Computed values

Ti<sub>4</sub>BTe<sub>2</sub> [I4/m, No. 87] / r2SCAN+SOC / density of states within about 0.4 eV of the Fermi energy 0.807 states/eV per atom
HfTaSe<sub>4</sub> [P-1, No. 2] / r2SCAN+rVV10 / density of states within about 0.4 eV of the Fermi energy 0.367 states/eV per atom
Ru<sub>3</sub>Pt<sub>4</sub>NiAl<sub>4</sub> [Cm, No. 8], neutral Al-site vacancy (V<sub>Al</sub>) (next to 3 Al, 4 Pt and 3 Ru), calculated in a cell of 36 atoms / r2SCAN / density of states within about 0.4 eV of the Fermi energy 0.700 states/eV per atom
FeCo<sub>2</sub>InN [P2/m, No. 10] / PBEsol / density of states within about 0.4 eV of the Fermi energy 1.004 states/eV per atom / spin polarization around the Fermi energy -30.77 % / max. atomic spin moment m<sub>s</sub> 1.526 Bohr magnetons
HfTiAl<sub>2</sub> [P4/mmm, No. 123], neutral H interstitial (H<sub>i</sub>), calculated in a cell of 32 atoms / vdW-DF-cx / density of states within about 0.4 eV of the Fermi energy 0.758 states/eV per atom
V12SnGe3 [Pmmm] / PBEsol / density of states within about 0.4 eV of the Fermi energy 1.231 states/eV per atom
Y<sub>2</sub>Co<sub>3</sub>ZnGe<sub>4</sub> [P-4m2, No. 115] / r2SCAN / density of states within about 0.4 eV of the Fermi energy 0.571 states/eV per atom / spin polarization around the Fermi energy -10.78 % / max. atomic spin moment m<sub>s</sub> 1.598 Bohr magnetons
RhPt<sub>8</sub> [I4/mmm, No. 139] / PBEsol / density of states within about 0.4 eV of the Fermi energy 1.553 states/eV per atom
Co<sub>2</sub>PtCu<sub>4</sub>Al<sub>3</sub> [P3m1, No. 156], neutral Pt-on-Al antisite (Pt<sub>Al</sub>) (11-fold site), calculated in a cell of 30 atoms / r2SCAN / density of states within about 0.4 eV of the Fermi energy 0.478 states/eV per atom / spin polarization around the Fermi energy -27.56 % / total spin moment m<sub>s</sub> of the cell 10.07 Bohr magnetons / max. atomic spin moment m<sub>s</sub> 1.832 Bohr magnetons
ZrTi<sub>3</sub>C<sub>2</sub> [P-3m1, No. 164], P dopant on a C site (P<sub>C</sub>) (next to 6 Ti), 1 out of 12 / LDA / density of states within about 0.4 eV of the Fermi energy 0.841 states/eV per atom
NaOsO<sub>3</sub> [Pnma, No. 62] / vdW-DF / density of states within about 0.4 eV of the Fermi energy 0.632 states/eV per atom
Si<sub>2</sub>GeSn [R3m, No. 160], C dopant on a Sn site (C<sub>Sn</sub>) (site 1 of 2), 1 out of 8 / PBEsol / density of states within about 0.4 eV of the Fermi energy 0.112 states/eV per atom
Mg<sub>7</sub>Y<sub>3</sub>Ru [P6<sub>3</sub>/mmc, No. 194], Ta dopant on an Y site (Ta<sub>Y</sub>), 1 out of 12 / HSE06 / density of states within about 0.4 eV of the Fermi energy 0.522 states/eV per atom
MgNb<sub>2</sub>Ir<sub>2</sub> [P4/mbm, No. 127], Ta dopant on a Nb site (Ta<sub>Nb</sub>), 1 out of 12 / r2SCAN / density of states within about 0.4 eV of the Fermi energy 0.587 states/eV per atom
Ir2CoZn [Cm] / PBEsol / density of states within about 0.4 eV of the Fermi energy 0.946 states/eV per atom / spin polarization around the Fermi energy -18.92 % / max. atomic spin moment m<sub>s</sub> 1.701 Bohr magnetons
Y<sub>8</sub>As<sub>4</sub>PSe<sub>3</sub> [R-3m, No. 166], neutral Y-site vacancy (V<sub>Y</sub>) (next to 3 As, 1 P and 2 Se), calculated in a cell of 32 atoms / r2SCAN+rVV10 / density of states within about 0.4 eV of the Fermi energy 0.185 states/eV per atom
TiNiC [P-62m, No. 189] / LDA / density of states within about 0.4 eV of the Fermi energy 0.523 states/eV per atom
Ba<sub>2</sub>SrFeO<sub>6</sub> [I4/m, No. 87], Cl dopant on an O site (Cl<sub>O</sub>) (site 1 of 2), 1 out of 24 / PBEsol / density of states within about 0.4 eV of the Fermi energy 0.471 states/eV per atom / spin polarization around the Fermi energy -38.93 % / total spin moment m<sub>s</sub> of the cell 15 Bohr magnetons / max. atomic spin moment m<sub>s</sub> 2.252 Bohr magnetons
Nb<sub>3</sub>V<sub>2</sub>N<sub>5</sub> [P-6m2, No. 187], neutral vanadium-site vacancy (v<sub>V</sub>), calculated in a cell of 40 atoms / r2SCAN / density of states within about 0.4 eV of the Fermi energy 0.267 states/eV per atom / spin polarization around the Fermi energy 28.18 % / total spin moment m<sub>s</sub> of the cell 1.54 Bohr magnetons / max. atomic spin moment m<sub>s</sub> 0.507 Bohr magnetons
Mn<sub>3</sub>Cr<sub>5</sub>Co [Imm2, No. 44] / r2SCAN (remark: doubtful) / density of states within about 0.4 eV of the Fermi energy 0.722 states/eV per atom / spin polarization around the Fermi energy -6.66 % / max. atomic spin moment m<sub>s</sub> 3.413 Bohr magnetons
La<sub>4</sub>Cu<sub>2</sub>O [I4/mmm, No. 139] / vdW-DF-C09 / density of states within about 0.4 eV of the Fermi energy 0.825 states/eV per atom
Hf<sub>4</sub>TaSe<sub>5</sub>Te<sub>5</sub> [P3m1, No. 156], Bi dopant on a Hf site (Bi<sub>Hf</sub>) (site 4 of 4), 1 out of 12 / r2SCAN+D3(BJ)-ATM / density of states within about 0.4 eV of the Fermi energy 0.279 states/eV per atom
Ba<sub>2</sub>LaCo<sub>2</sub>TaO<sub>8</sub> [P4/mmm, No. 123], neutral O-site vacancy (V<sub>O</sub>) (next to 2 Co), calculated in a cell of 28 atoms / vdW-DF2 / density of states within about 0.4 eV of the Fermi energy 0.446 states/eV per atom / spin polarization around the Fermi energy -68.42 % / total spin moment m<sub>s</sub> of the cell 7.625 Bohr magnetons / max. atomic spin moment m<sub>s</sub> 1.905 Bohr magnetons
Ti<sub>2</sub>NbIn [Fm-3m, No. 225] / WC / density of states within about 0.4 eV of the Fermi energy 1.004 states/eV per atom